Computed values

amorphous SiO2 with an OH coverage of 4.1 nm⁻², etch step (*O)2SiF2 + HCl(g) → (*O)SiClF2 + *OH (HCl breaking the Si-O back bond), one Si at the site coordinated before the step to F at 1.58 and 1.58 Å and O at 1.59 and 1.61 Å, 1.45 nm² simulation cell
functional: transition-state theory on HSE06-D3(BJ)//r²SCAN+rVV10
remark: r2SCAN+rVV10 missed its lab check on barriers; one patch of a glass that a learned potential made; one site of one small amorphous model; the reference surface relaxed to a lower form; the surface is metastable, as it has a lower form
log10 of the rate per empty site in s⁻¹ for gas-phase reactant at 1 Torr crossing the barrier at 25 °C: -15.6
log10 of the rate per empty site in s⁻¹ for gas-phase reactant at 1 Torr crossing the barrier at 250 °C: -7.9
log10 of the rate per empty site in s⁻¹ for gas-phase reactant at 1 Torr crossing the barrier at 600 °C: -3.8
lg(k/s⁻¹) at 25 °C, reactant already adsorbed: -11.4
lg(k/s⁻¹) at 250 °C, reactant already adsorbed: -1.6
lg(k/s⁻¹) at 600 °C, reactant already adsorbed: 3.6

hydrogen-covered silicon (110) surface, reaction GeCl2(g) + H* → GeHCl2* (insertion in a surface bond) at a surface Si atom, A = 1.25 nm² per surface cell
functional: transition-state theory on HSE06-D3(BJ)//r²SCAN+rVV10
remark: not checked against measurements
base-10 logarithm of the per-site rate (s⁻¹, per free site) of barrier crossing from the gas at 1 Torr and 400 °C: -3.7
base-10 logarithm of the per-site rate (s⁻¹, per free site) of barrier crossing from the gas at 1 Torr and 600 °C: -2.4
base-10 logarithm of the per-site rate (s⁻¹, per free site) of barrier crossing from the gas at 1 Torr and 800 °C: -1.6
base-10 logarithm of the per-site rate (s⁻¹, per free site) of barrier crossing from the gas at 1 Torr and 1000 °C: -1.0
common logarithm of the rate constant in s⁻¹ for the adsorbed reactant to cross the barrier at 400 °C: 2.9
common logarithm of the rate constant in s⁻¹ for the adsorbed reactant to cross the barrier at 600 °C: 5.1

bare silicon (001) wafer surface, 2×1 reconstructed, reaction Si2H6(g) → Si2H5* + H* (dissociative adsorption) at the two atoms of one dimer (bare Ge and bare Ge), A = 2.36 nm² per surface cell
functional: transition-state theory on RPBE//r²SCAN+rVV10
remark: r2SCAN+rVV10 missed its lab check on barriers
base-10 logarithm of the per-site rate (s⁻¹, per free site) of barrier crossing from the gas at 1 Torr and 400 °C: -3.5
base-10 logarithm of the per-site rate (s⁻¹, per free site) of barrier crossing from the gas at 1 Torr and 600 °C: -2.3
base-10 logarithm of the per-site rate (s⁻¹, per free site) of barrier crossing from the gas at 1 Torr and 800 °C: -1.5
base-10 logarithm of the per-site rate (s⁻¹, per free site) of barrier crossing from the gas at 1 Torr and 1000 °C: -0.9